[rVV10] Heusler TiCo2Al (space group Fm-3m): softest optical mode frequency at q = 0 (negative if unstable) = 225.6 cm⁻¹
[PET-OMAD-S (machine-learned potential)] SrCa2CuN (space group P4/mmm, tetragonal): softest optical mode frequency at q = 0 (negative if unstable) = 44.74 cm⁻¹
[PET-OMat-S (machine-learned potential)] CdHgS2 (space group R3m, rhombohedral), at p = 1.5 GPa: softest optical mode frequency at q = 0 (negative if unstable) = 23.94 cm⁻¹
[DFT-r2SCAN] Sn7Se5Te2 (space group R-3m, rhombohedral), at the lattice parameters of Pb7Se5Te2: softest optical mode frequency at q = 0 (negative if unstable) = -83.02 cm⁻¹
[DFT (LDA)] K2TlCl3 (space group Immm), +1% biaxial strain in the (100) plane: softest optical mode frequency at q = 0 (negative if unstable) = 48.34 cm⁻¹
[DFT-r2SCAN] CsPbSb (space group R3m, rhombohedral): softest optical mode frequency at q = 0 (negative if unstable) = 48.58 cm⁻¹, average κL at 300 K = 1.101 W/m-K, κL perpendicular to c at 300 K = 1.078 W/m-K, κL,c(300 K) = 1.148 W/m-K, average κL at 300 K (isotopically pure) = 1.102 W/m-K
[DFT-r2SCAN] GaAlN2 (space group Pmmn, orthorhombic), at p = 2 GPa: softest optical mode frequency at q = 0 (negative if unstable) = 165.6 cm⁻¹, average κL at 300 K = 21.39 W/m-K, average κL at 300 K (isotopically pure) = 21.54 W/m-K
[PET-MAD-S 1.6 (machine-learned potential)] PbSi5C6 (space group P31m, trigonal): softest optical mode frequency at q = 0 (negative if unstable) = 160.0 cm⁻¹, average κL at 300 K = 92.20 W/m-K, κL perpendicular to c at 300 K = 90.80 W/m-K, κL,c(300 K) = 95.00 W/m-K, average κL at 300 K (isotopically pure) = 96.48 W/m-K
[MACE-MPA-0 (machine-learned potential)] Pb2CuAuO4 (space group P4/mmm): softest optical mode frequency at q = 0 (negative if unstable) = -116.2 cm⁻¹
[PET-MAD-S 1.6 (machine-learned potential)] NaInS2 (space group P-3m1, trigonal): softest optical mode frequency at q = 0 (negative if unstable) = 98.89 cm⁻¹, average κL at 300 K = 3.021 W/m-K, κL perpendicular to c at 300 K = 3.482 W/m-K, κL,c(300 K) = 2.097 W/m-K, average κL at 300 K (isotopically pure) = 3.024 W/m-K
[DFT (LDA)] AgGa4AlTe8 (space group P-42m, tetragonal): softest optical mode frequency at q = 0 (negative if unstable) = 34.48 cm⁻¹
[DFT-PBEsol] KAlSi (space group P6_3/mmc, hexagonal): softest optical mode frequency at q = 0 (negative if unstable) = 67.72 cm⁻¹
[rVV10] rock-salt lead selenide, biaxially strained by -0.5% in the (110) plane: softest optical mode frequency at q = 0 (negative if unstable) = 40.07 cm⁻¹
[DFT-r2SCAN] Cu2InAlSe4 (space group I-4, tetragonal), biaxially strained by -0.75% in the (001) plane: softest optical mode frequency at q = 0 (negative if unstable) = 60.00 cm⁻¹
[DFT-PBEsol] MnZn2CoSe4 (space group P-42m, tetragonal), uniaxial strain ε = +0.75% along [001] (remark: doubtful): softest optical mode frequency at q = 0 (negative if unstable) = 57.73 cm⁻¹
[DFT-HSE06] MnGa2Al6 (space group P-62m, hexagonal): softest optical mode frequency at q = 0 (negative if unstable) = 84.78 cm⁻¹
[DFT-PBEsol] NbRh (space group P4/mmm, tetragonal), biaxially strained by +0.8% in the (100) plane: softest optical mode frequency at q = 0 (negative if unstable) = 152.8 cm⁻¹
[DFT-r2SCAN] Zr2CrN (space group R-3m): softest optical mode frequency at q = 0 (negative if unstable) = 91.06 cm⁻¹
[DFT-r2SCAN] In6NP4As (space group R3, rhombohedral), biaxially strained by +1% in the (0001) plane: softest optical mode frequency at q = 0 (negative if unstable) = 54.96 cm⁻¹
[DFT-r2SCAN] Ca2SnSb2 (space group Immm, orthorhombic): softest optical mode frequency at q = 0 (negative if unstable) = 61.91 cm⁻¹
[PET-MAD-S 1.6 (machine-learned potential)] Pb4CdSnSe6 (space group P-3m1, trigonal): softest optical mode frequency at q = 0 (negative if unstable) = 26.60 cm⁻¹
[DFT-PBEsol] In2Al4P3Sb3 (space group P3m1, trigonal), biaxially strained by -1% in the (11-20) plane: softest optical mode frequency at q = 0 (negative if unstable) = 24.86 cm⁻¹
[DFT-HSE06] Sc3Ru2Tl (space group P4/mmm, tetragonal), at the lattice parameters of Sc3Ru2Al: softest optical mode frequency at q = 0 (negative if unstable) = 80.90 cm⁻¹
[DFT-r2SCAN] La4Lu2O9 (space group P-3m1): softest optical mode frequency at q = 0 (negative if unstable) = 47.35 cm⁻¹